[RPBE//rev-vdW-DF2] Cp-covered Ni/Si-terminated NiSi(111), supercell area of 1.16 nm² (remark: not checked against measurements): average formation energy per adsorbate at a coverage of 0.9 nm⁻², relative to gas-phase CH4 and H2 = 5.93 eV, average formation energy per adsorbate at a coverage of 1.7 nm⁻², relative to gas-phase CH4 and H2 = 6.01 eV, average formation energy per adsorbate at a coverage of 2.6 nm⁻², relative to gas-phase CH4 and H2 = 6.07 eV, average formation energy per adsorbate at a coverage of 5.2 nm⁻², relative to gas-phase CH4 and H2 = 7.36 eV
[PBE0-D3(BJ)//ωB97X-D3(BJ)] gas-phase dissociative electron attachment e⁻ + Si(OH)2(OMe) → Si(OH)(OMe) + OH⁻ (remark: not checked against measurements): thermodynamic threshold (T = 0 K) = 1.84 eV
[r2SCAN+rVV10] a free-standing (100) film of 8 cation layers cut from anatase (I41/amd) TiO2, at -2% biaxial strain, bare (remark: not checked against measurements): ⟨M–O⟩ bond length of 2-coordinated surface O atoms = 1.82 Å, mean QTAIM charge of surface O with 2 nearest-neighbour cations = -1.02 e, ⟨M–O⟩ bond length of 3-coordinated surface O atoms = 1.98 Å, mean QTAIM charge of surface O with 3 nearest-neighbour cations = -1.24 e
[PBEsol] Al3Nb (#139), hydrogen interstitial defect, D0_22 structure (remark: not checked against measurements): E_f − E_f,min for H sites, Al-rich limit bounded by zero native defect formation energy = 0.26 eV, E_f − E_f,min for H sites, Nb-rich limit bounded by zero native defect formation energy = 0.00 eV, formation energy relative to the most stable H site, at the midpoint of the chemical potential range = 0.00 eV
[r2SCAN+rVV10] PhSH adsorbed on amorphous SiO2 with 4.1 OH per nm², intact molecule, surface coverage 0.69 nm^-2 (remark: one small patch, and a learned potential made the glass; the surface is metastable, as it has a lower form): shortest hydrogen bond donated by surface O-H groups, H···S distance = 2.16 Å, largest change in S-C bond length on adsorption = 0.012 Å
[LDA] rocksalt MgO, (001) film clamped to the lattice of NbN, space group I4/mmm, pseudocubic axes a ≤ b, single domain at 0 K and fixed strain (remark: not checked against measurements; r2SCAN+rVV10 misses the rise in permittivity seen in real (Be,Mg)O films): large-signal εr (E ⊥ film plane, ±1 MV/cm) = 6.85, through-thickness polarization induced by a 1 MV/cm field = 0.52 μC/cm2, electrostatic energy density stored at 1 MV/cm along the film normal = 0.26 J/cm³
[r2SCAN + Boltzmann transport with a constant mean free path] BaHg2Tl2 (#136), cell and coordinates from the r²SCAN meta-GGA (remark: not checked against measurements): relative resistivity change in a transverse magnetic field (orbital effect, averaged over three axes, B times mean free path of 100 T nm) = 3.9 %, relative resistivity change in a transverse magnetic field (orbital effect, averaged over three axes, B times mean free path of 1000 T nm) = 62 %, orbital magnetoresistance with field parallel to current (average of three axes, B times mean free path = 100 T nm) = 2.1 %, orbital magnetoresistance with field parallel to current (average of three axes, B times mean free path = 1000 T nm) = 25 %
[r2SCAN+rVV10] rutile TiO2 with 2 La for Ti and 1 Mo for Ti in 8 formula units, lowest arrangement found, stress-free, space group P1 (remark: not checked against measurements; the rutile cell is partly reconstructed): Ti effective coordination number = 4.5, greatest distance of any Ti atom from its ideal site = 0.77 Å, ⟨Mo–X⟩ bond length = 1.880 Å, minimum bond length around Mo = 1.750 Å, Mo effective coordination number = 5.2, greatest distance of any Mo atom from its ideal site = 0.23 Å
[r2SCAN] O-for-N substitution in the TaN(001)/a-HfO2/TaN(001) stack, electrode termination layer at interface 1, bonded to 1 Hf and 5 Ta atoms, sheet density 8.0×10¹³/cm² (remark: one site in one model): shortest bond distance from the O atom, to a neighboring Hf = 2.2 Å, Bader partial charge of O = -1.43 e
[binary-encounter-Bethe (BEB) theory on Hartree-Fock orbitals with an ωB97M-V threshold] gaseous TeO2Cl2, name: dichlorodioxotellurium (remark: not checked against measurements): maximum of the total ionization cross section σ_ion(E) for electron collisions = 11.8 Å², electron energy at the peak of the ionisation cross section = 82 eV
[rev-vdW-DF2] Ir(CH2CHCH2)3* + O* → Ir(CH2CHCH2)2* + CH2CH(CH2)O* on Ir(111) (remark: this method missed its lab check; only an estimate, as no saddle converged): Ea relative to separately adsorbed reactants = 0.50 eV
[RPBE//rev-vdW-DF2] adsorbed MoO2 on Mo(110) with preadsorbed Si at 16.9 atoms/nm², supercell area of 1.12 nm² (remark: the same calculation in rev-vdW-DF2 missed its lab check on clean surfaces; an adsorbed state may be short-lived): coverage-induced change in adsorption energy from the clean surface (positive if weaker) = 0.96 eV
[PBEsol + transition-state theory with r2SCAN vibrations] Al8Mo3 (#12), Mo_Al–V_Al defect complex, β = 101° (remark: the same calculation in r2SCAN missed its lab check on diffusion in compounds; a lower path may exist): log₁₀ of the defect's own diffusivity parallel to b (cm²/s, not multiplied by defect concentration) at 300 °C = -17.1
[transition-state theory on optB88-vdW//r2SCAN+rVV10] bare copper(111), reaction [C6H4N3]* + Hf(NMe2)4 → NMe2* + [C6H4N3]Hf(NMe2)3* (Hf(NMe2)4 = tetrakis(dimethylamido)hafnium) at a full inhibitor layer of benzotriazole (bound by benzotriazole → C6H4N3* + ½ H2; 4.7 per nm²), less one molecule per cell,, in-plane cell area 1.48 nm², pressure of the gas 10 Pa (remark: not checked against measurements; an unconfirmed saddle; the product can fall back, so it assumes a further step that takes 1 s; with estimated vibrations): log10 of the site-normalized net reaction rate in s⁻¹ at 150 °C, with competing channels neglected = -23.4, log10 of the site-normalized net reaction rate in s⁻¹ at 250 °C, with competing channels neglected = -22.4, log10 of the site-normalized net reaction rate in s⁻¹ at 350 °C, with competing channels neglected = -21.8
[PBEsol] polar orthorhombic ZrO2 (space group 29) with cation-site Sr at 3.12% and compensating O vacancies on 1.56% of the O sublattice, zero external stress, one Zr31SrO63 SQS supercell, one domain, index 1 for the long axis and 3 for the polar axis, pointing along P relative to fluorite (remark: not checked against measurements): elastic constant C44 = 78 GPa, elastic constant C55 = 76 GPa, elastic constant C66 = 108 GPa
[HSE06] 4H-SiC (#186), carbon divacancy (V(C)–V(C)), 4H polytype, charge -1, spin 1/2, on the quasi-cubic site of C and the quasi-cubic site of C, about C1 symmetry, nucleus: Si with 3 C at 1.88 to 1.89 Å, with the most spin (remark: the isotropic part lacks core polarization): isotropic part of the ²⁹Si hyperfine tensor = -415 MHz, b(²⁹Si) (A∥ = a + 2b) = -45.8 MHz
[r2SCAN on HSE06 geometries] bixbyite In2O3 (#206), nitrogen–fluorine defect pair (N(O)–F(i)), charge -1, spin 1/2, about C1 symmetry, nucleus: O with 4 In at 2.13 to 2.23 Å, 2.87 Å from the atom with the most spin (remark: a lower, rearranged state exists): ¹⁷O quadrupolar coupling constant CQ = 2.48 MHz, N↑ − N↓ in the atom's Voronoi cell = 0.043 electrons
[HSE06] Li2CuSn (F-43m), r2SCAN structure: average carrier speed at the Fermi level = 11.9 ×10⁵ m/s
[rev-vdW-DF2] H atom transfer from adsorbed CH3CH to the Si-terminated NbSi2(10-12) surface, leaving CH2CH* (remark: not checked against measurements): reaction energy relative to isolated adsorbed species, without coadsorbate interactions = -0.06 eV
[HSE06] fluorine substituting for oxygen in amorphous indium gallium zinc oxide (In:Ga:Zn = 5:1:3), Fermi level at the conduction band edge, reference states ½F2 and ½O2, oxygen site with original nearest neighbors Ga (1.88 Å) and In (2.16, 2.18, 2.23 Å) (remark: a learned potential made the glass; not checked against measurements; one site in one model): formation energy of the defect in the +1 charge state = -1.31 eV
[r2SCAN] GaAs, bismuth-for-gallium substitution: Q_Bader(Bi), q = +2 = 0.60 e, Q_Bader(Bi), q = +1 = 0.64 e, Q_Bader(Bi), q = 0 = 0.68 e
[ωB97M(2)//PBE0-D3(BJ)] the gas-phase reaction SiH3CH3 → SiHCH3 + H2 (remark: the same calculation in ωB97M-V missed its lab check on main-group barriers): enthalpy of activation at 298 K for a single step = 262.7 kJ mol⁻¹
[rev-vdW-DF2] the reaction N(CH3)2* → CH3NCH2* + H* on Si-terminated C49-TiSi2(021) (axes a < c < b) (remark: this method missed its lab check): activation barrier relative to the adsorbed reactant = 1.37 eV
[transition-state theory on r2SCAN+rVV10 (no better than guessing on published processes)] pair of bare Ru(0001) and, as its reference, amorphous SiO2 with 4.1 OH/nm², initial uptake of bis(acetylacetonato)dicarbonylruthenium with no inhibitor, precursor pressure of 10 Pa (remark: this method missed its lab check on sticking probabilities; first steps on ideal surfaces, not a film's selectivity; one patch of a glass that a learned potential made; the limits are for a further step that takes 1 s or no time; the slab has a lower form; this approach missed its lab check on selectivity; uptake on Ru(0001) may be too high; uptake on SiO2 is rough): lower estimate of log10 of the relative uptake rate, Ru(0001) vs. SiO2, at T = 150 °C = 5.9, upper limit of log10 of the uptake rate on Ru(0001) over that on SiO2 at 150 °C = 11.0
[ωB97M-V//r2SCAN+rVV10] a-Si3N4 with 4.3 NH2/nm² and 4.3 NH/nm², reaction pyrrole → NC4H4* + H* (by N-H scission, opening one of the surface's Si-N bonds), surface cell area 1.16 nm² (remark: r2SCAN+rVV10 missed its lab check on barriers; a lower path may exist; its edge-sharing tetrahedra may be unusually reactive; one patch of a glass that a learned potential made; the slab has a lower form): barrier height measured from the adsorbed state = 1.60 eV, transition-state energy relative to the separated reactants = 0.79 eV
[harmonic transition-state theory on r2SCAN+rVV10//rev-vdW-DF2] decomposition of surface-bound CCHCHC(CH)CHC to surface-bound CCHCHC(C)CHC and hydrogen adatom on Rh(111) (remark: the same calculation in rev-vdW-DF2 missed its lab check on barriers; the slab's lower magnetic state isn't used): log10 k_fwd (s⁻¹) at 200 °C = 10.0, log10 k_fwd (s⁻¹) at 300 °C = 10.7, log10 k_fwd (s⁻¹) at 400 °C = 11.1, log10 of the reverse reaction rate per site in s⁻¹ at unit coverages and 300 °C = 7.8
[rev-vdW-DF2] the reaction Ni(tmeda)Cl2* + Al* → Ni(tmeda)Cl* + AlCl* on Al/Ni-terminated NiAl(110), tmeda: tetramethylethylenediamine (remark: this method missed its lab check): Ea relative to separately adsorbed reactants = 0.13 eV
[r2SCAN] the Σ27 (115)[1-10] symmetric tilt grain boundary in fluorite NiSi2: min. Ni-Ni interatomic distance, d_min = 2.52 Å, closest Ni-Si approach = 2.23 Å, min. Si-Si interatomic distance, d_min = 2.39 Å
[r2SCAN] amorphous mixed oxide of indium, gallium and zinc in the atomic proportions 2:1:2, O atom (bonded to 2 In, 1 Ga and 1 Zn; 3.55 Å from the defect) at interstitial H (charge +1; as a hydroxyl; nearest metals Ga at 2.3 Å, Ga at 2.3 Å, Zn at 2.7 Å, In at 2.8 Å and Zn at 3.0 Å) (remark: such values missed their lab check; a learned potential made the glass): nuclear quadrupole coupling constant C_Q of ¹⁷O = 2.78 MHz, quadrupolar asymmetry parameter ηQ = 0.68
[PBE0-D3(BJ)] gas-phase reaction SiMe3(NEt2) + NH3 → SiMe2(NH2)(NEt2) + CH4 (remark: not checked against measurements; the barrier from the reactants' complex may be much higher): ΔH‡ (298 K), one step, relative to separated reactants = 203.6 kJ mol⁻¹, ΔS^‡ of the elementary step at 298 K and 1 bar, vs. separated reactants = -163 J/(mol K)
[r2SCAN] a-In-Zn-O (cation ratio In:Zn = 1:1), Zn atom (neighbours O at 1.93, 1.96 and 1.97 Å; nearest metal In at 3.07 Å; 1.89 Å from the defect) at an O vacancy (charge +1; the missing O was bonded to 2 In and 3 Zn; nearest metals Zn at 1.9 Å, In at 2.2 Å, Zn at 2.4 Å, Zn at 2.6 Å and In at 2.6 Å) (remark: a learned potential made the glass; it may ionize in a larger cell; this form is never the stable one in HSE06): Ns↑ − Ns↓ in the atom's PAW sphere = 0.028 electrons, p-orbital spin population in the atom's PAW sphere = 0.039 electrons, d-orbital spin population in the atom's PAW sphere = 0.013 electrons
[r2SCAN+rVV10] amorphous MoO3 with 4.1 OH per nm² (a model of molybdenum's native oxide), reaction O-H* + HfCl4 → O-HfCl3* + HCl at a full inhibitor layer of 3-hexyne (bound by hexyne + H* → C6H11*; 2.7 per nm²), 1.46 nm² cell (remark: not checked against measurements; one patch of a glass that a learned potential made): ΔE, separated reactants → separated products = 0.57 eV